Simulation summary

| compound | functional | remark | result |
|---|---|---|---|
| the gas-phase reaction ZrCp(NMe2)3 + H2O → ZrCp(NMe2)2(OH) + HNMe2 | PBE0-D3(BJ) | not checked against measurements | heat of reaction at 298 K (ΔH, negative if exothermic) -57.3 kJ mol⁻¹; ΔrS(298 K, 1 bar) 29 J/(mol K) |
| dissociation of adsorbed RuCl(CO)3 into adsorbed Ru(CO)3 and Cl on Ru(0001) | r2SCAN+rVV10//rev-vdW-DF2 | this method puts whole depositions too far uphill | ΔE_rxn (species adsorbed separately) -0.17 eV |